{"compound": "Heusler Rh2CuSn", "method": "r2SCAN", "real dielectric function ε_1(633 nm)": -2.5, "ε_2 at 633 nm": 20}
{"compound": "SrI2 (strontium iodide)", "space_group": "Pbca, orthorhombic", "method": "r²SCAN + SOC", "VB spin splitting [meV]": 0.00, "VB spin-splitting coefficient α [eV Å]": 0.00, "conduction-band spin splitting Δ_c [meV]": 0.00, "spin-splitting coefficient α for conduction electrons [eV Å]": 0.00}
{"compound": "Fe1 Mn2 Si1", "space_group": "Pmmm, orthorhombic", "method": "r2SCAN", "imaginary part of the interband dielectric function at 0.5 eV": 34, "imaginary part of the interband dielectric function at 0.75 eV": 50, "imaginary part of the interband dielectric function at 1 eV": 41, "imaginary part of the interband dielectric function at 1.25 eV": 41, "imaginary part of the interband dielectric function at 1.5 eV": 33, "imaginary part of the interband dielectric function at 2 eV": 26}
{"compound": "Ga1 Zr1", "space_group": "Cmcm, orthorhombic", "method": "r2SCAN", "bulk modulus B_0 [GPa]": 122}
{"compound": "Rb2ZnBiH", "space_group": "P21/m", "method": "r²SCAN+rVV10", "Bi quadrupolar coupling magnitude [MHz]": 288, "maximum bismuth nuclear quadrupole resonance (NQR) frequency [MHz]": 47.1, "zz component of the H electric-field-gradient tensor in its principal axis system [×10²¹ V/m²]": 0.61, "EFG asymmetry parameter η at the H site": 0.08, "H quadrupolar coupling magnitude [MHz]": 0.042, "maximum hydrogen nuclear quadrupole resonance (NQR) frequency [MHz]": 0.033}
{"compound": "Fr1 O6 Ta1 Te1", "space_group": "P312, trigonal", "method": "r2SCAN", "effective mass of conduction electrons within the a–b plane [m_0]": 0.49, "electron mass parallel to the c-axis [m_0]": 4.7}
{"compound": "In5 Mg1 Pt3", "space_group": "C2/c, monoclinic", "method": "r2SCAN", "E_f [eV atom⁻¹]": -0.6}
{"compound": "ordered BaZr0.5Ti0.5S3", "space_group": "R-3m, rhombohedral", "method": "r2SCAN", "cell volume per atom [Å^3/atom]": 24}
{"compound": "SrIr4In8", "space_group": "I4/mmm", "method": "r2SCAN", "reflectance at a wavelength of 450 nm [%]": 35, "reflectance at a wavelength of 550 nm [%]": 45, "reflectance at a wavelength of 633 nm [%]": 52, "reflectance at a wavelength of 650 nm [%]": 55}
{"compound": "Co2 Fe1 Sc8", "space_group": "C2/m, monoclinic", "method": "r2SCAN", "mean atoms-in-molecules (AIM) basin volume for Sc [Å³]": 13.8, "mean atoms-in-molecules (AIM) basin volume for Fe [Å³]": 36.5, "mean atoms-in-molecules (AIM) basin volume for Co [Å³]": 32.2}
{"compound": "In1 Nb1 Rh1", "space_group": "P6_3/mmc, hexagonal", "method": "r2SCAN", "plasma frequency [eV]": 4.63, "root-mean-square Fermi velocity [×10⁵ m/s]": 5.83, "product of electrical resistivity ρ and carrier mean free path λ [×10⁻¹⁶ Ω m²]": 14.3, "ħω_p,min [eV]": 3.60, "maximum plasma frequency [eV]": 6.19, "ρλ product along the best axis [×10⁻¹⁶ Ω m²]": 10.1}
{"compound": "Au1 La1 Pt1", "space_group": "C2/m, monoclinic", "method": "r2SCAN", "mean atoms-in-molecules (AIM) basin volume for La [Å³]": 20.7, "mean atoms-in-molecules (AIM) basin volume for Pt [Å³]": 23.9, "mean atoms-in-molecules (AIM) basin volume for Au [Å³]": 24.0}
{"compound": "K5 O4 Sc1", "space_group": "Pmmn, orthorhombic", "method": "r2SCAN", "minimum scandium–oxygen bond distance d_min [angstrom]": 2.01, "minimum potassium–oxygen bond distance d_min [angstrom]": 2.65}
{"compound": "Ca2MgRh5B2", "space_group": "P4/mbm", "method": "r2SCAN", "E_f [eV atom⁻¹]": -0.6}
{"compound": "Cr1 Mn3 O8", "space_group": "R-3m, rhombohedral", "method": "r²SCAN+U+rVV10", "hole effective mass in the ab plane [m_0]": 1.7, "hole effective mass along the c axis [m_0]": 16}
{"compound": "Au2 Ca2 Ga1 Mg3", "space_group": "Cm, monoclinic", "method": "r2SCAN", "mean atoms-in-molecules (AIM) basin volume for Ca [Å³]": 15.4, "mean atoms-in-molecules (AIM) basin volume for Mg [Å³]": 12.4, "mean atoms-in-molecules (AIM) basin volume for Au [Å³]": 42.7, "mean atoms-in-molecules (AIM) basin volume for Ga [Å³]": 28.1}
{"compound": "C16H9BCl4F2N2O", "space_group": "P-1, triclinic", "method": "r²SCAN+rVV10", "mean atoms-in-molecules (AIM) basin volume for C [Å³]": 9.6, "mean atoms-in-molecules (AIM) basin volume for H [Å³]": 6.3, "mean atoms-in-molecules (AIM) basin volume for B [Å³]": 1.2, "mean atoms-in-molecules (AIM) basin volume for O [Å³]": 15.4, "mean atoms-in-molecules (AIM) basin volume for N [Å³]": 11.9, "mean atoms-in-molecules (AIM) basin volume for Cl [Å³]": 29.4}
{"compound": "C12H14CdI2N2", "space_group": "C2/c, monoclinic", "method": "r²SCAN + SOC", "VB spin splitting [meV]": 0.00, "VB spin-splitting coefficient α [eV Å]": 0.00, "conduction-band spin splitting Δ_c [meV]": 0.00, "spin-splitting coefficient α for conduction electrons [eV Å]": 0.00}
{"compound": "Ba1 La1 Pd4 Sn2", "space_group": "P-6m2, hexagonal", "method": "r2SCAN", "bulk modulus B_0 [GPa]": 66}
{"compound": "Bi1 K4 La3 S8", "space_group": "R-3m, rhombohedral", "method": "r²SCAN+rVV10", "Bi quadrupolar coupling magnitude [MHz]": 45.5, "maximum bismuth nuclear quadrupole resonance (NQR) frequency [MHz]": 7.58}
{"compound": "Ag5 Mg3", "space_group": "Cmmm, orthorhombic", "method": "r2SCAN", "crystal density [g/cm3]": 7.16}
{"compound": "Pr2 Pt3 Si5", "space_group": "Ibam, orthorhombic", "method": "r2SCAN", "σ_abs/V for a small spherical nanoparticle in water at λ = 400–700 nm [μm²/μm³]": 13, "σ_abs/V for a small spherical nanoparticle in water at λ = 700–1350 nm [μm²/μm³]": 5.6}
{"compound": "PbZr(PO4)2", "space_group": "C2/m", "method": "r2SCAN", "E_f [eV atom⁻¹]": -2.6}
{"compound": "Co1 In1 Ni1 Sc1", "space_group": "F-43m, cubic", "method": "r2SCAN", "imaginary part of the interband dielectric function at 3 eV": 10, "imaginary part of the interband dielectric function at 5 eV": 8.7}
{"compound": "B2 Mg1 O6 Ra2", "space_group": "R-3m, rhombohedral", "method": "r2SCAN", "zz component of the B electric-field-gradient tensor in its principal axis system [×10²¹ V/m²]": 2.62, "EFG asymmetry parameter η at the B site": 0.00, "B quadrupolar coupling magnitude [MHz]": 2.57, "maximum boron nuclear quadrupole resonance (NQR) frequency [MHz]": 1.29, "zz component of the O electric-field-gradient tensor in its principal axis system [×10²¹ V/m²]": -7.07, "EFG asymmetry parameter η at the O site": 0.68}
{"compound": "Mn2 Ni3 O24 P6 Ti1", "space_group": "P1, triclinic", "method": "r²SCAN+U", "electron effective mass m* [m_0]": 44.00}
{"compound": "La2 Pt3 Si4 Zn1", "space_group": "P-4m2, tetragonal", "method": "r2SCAN", "shear elastic modulus [GPa]": 64.0, "elastic modulus [GPa]": 167, "Poisson's coefficient ν": 0.30, "crystal density [g/cm3]": 9.44, "bulk modulus of elasticity [GPa]": 139, "elastic anisotropy (universal index)": 0.28}
{"compound": "RhZn3", "space_group": "I4/mmm", "method": "r2SCAN", "mean atoms-in-molecules (AIM) basin volume for Rh [Å³]": 17.6, "mean atoms-in-molecules (AIM) basin volume for Zn [Å³]": 12.1}
{"compound": "Os1 Ru1 Sb4", "space_group": "P2/m, monoclinic", "method": "r2SCAN", "splitting of the top two valence bands [eV]": 0.07}
{"compound": "La3 O12 Ru1 Sr3 Zn2", "space_group": "Cm, monoclinic", "method": "r2SCAN", "net magnetization [μB per atom]": 0.0}
{"compound": "Li(O2)4", "space_group": "R-3m", "method": "HSE06", "theoretical single-spin-channel band gap [eV]": 4.13}
{"compound": "ZnCN3H6I3", "space_group": "P1, triclinic", "method": "r²SCAN+rVV10", "electron effective mass m_n* (density of states) [m_0]": 0.39, "effective density of states in the conduction band at 300 K [cm^-3]": 6.1e+18, "energy separation to the next conduction band [eV]": 1.54, "effective mass of holes [m_0]": 1.2, "hole density-of-states effective mass [m_0]": 4.1, "effective DOS N_v (T = 300 K) [cm^-3]": 2.1e+20}